DFT (r2SCAN) run on trigonal ordered Ta0.5Nb0.5N (space group #156), under 10 GPa pressure finished: volume change = -3.794 %
DFT (PBEsol) run on GaAlAsSb (space group P3m1), at 4 GPa finished: volume change = -5.663 %
DFT (PBE) run on HfNbGe2O8 (space group P-4m2), at 4.5 GPa finished: volume change = -3.052 %
DFT (PBEsol) run on hexagonal Mo1 N2 Zr1 (space group #187), under 2.5 GPa pressure finished: volume change = -0.803 %
DFT (PBEsol) run on Sr2CeSnO6 (space group P4/mmm), at 6 GPa finished: volume change = -3.905 %
PBE+D3(BJ) run on Ga2TeSe (space group P-6m2), at 3 GPa finished: volume change = -7.702 %
DFT (PBEsol) run on rhombohedral C5 Nb1 Ta2 W2 (space group #166), under 2.5 GPa pressure finished: volume change = -0.688 %
DFT (PBEsol) run on MnMo3P4 (space group P-6m2), at 7.5 GPa finished: volume change = -3.094 %
DFT (PBEsol) run on PrBi2O4I (space group P4/mmm), at 16 GPa finished: volume change = -15.09 %
DFT (PBEsol) run on rhombohedral Mg1 O6 Sn2 Zn1 (space group #146), under 6 GPa pressure finished: volume change = -3.518 %
DFT (r2SCAN) run on LuYAl2O6 (space group R32), at 3 GPa finished: volume change = -1.349 %
DFT (PBE) run on tetragonal O6 Pb2 Sn1 Ti1 (space group #123), under 15 GPa pressure finished: volume change = -7.612 %
rev-vdW-DF2 run on trigonal Cl4 N4 Ta4 W1 (space group #156), under 2 GPa pressure finished: volume change = -4.527 %
DFT (r2SCAN) run on trigonal Mg1 S1 Se1 Zn1 (space group #156), under 1.5 GPa pressure finished: volume change = -2.274 %
PBE+D3(BJ) run on YPbPI2 (space group P-6m2), at 4 GPa finished: volume change = -14.34 %
DFT (PBE) run on tetragonal Al2 C2 Fe3 Mo3 (space group #115), under 8 GPa pressure finished: volume change = -3.494 %
DFT (PBE) run on rhombohedral Al1 In1 Mg1 O4 (space group #160), under 4.5 GPa pressure finished: volume change = -2.685 %
DFT (PBEsol) run on Cu2PF (space group R-3m), at 2 GPa finished: volume change = -2.004 %
DFT (PBE) run on tetragonal N1 P1 Ti2 (space group #123), under 9 GPa pressure finished: volume change = -4.612 %
DFT (PBE) run on rhombohedral ordered CdS0.8Se0.2 (space group #160), under 6 GPa pressure finished: volume change = -8.920 %
DFT (PBEsol) run on trigonal Al2 B1 Ga1 N4 (space group #156), under 9 GPa pressure finished: volume change = -3.758 %
rev-vdW-DF2 run on hexagonal B1 N1 (space group #187), under 0.5 GPa pressure finished: volume change = -1.366 %
DFT (PBE) run on tetragonal Mo1 O5 W1 (space group #107), under 20 GPa pressure finished: volume change = -23.75 %
DFT (PBEsol) run on trigonal Mo3 Ni1 Ti2 (space group #156), under 5 GPa pressure finished: volume change = -2.389 %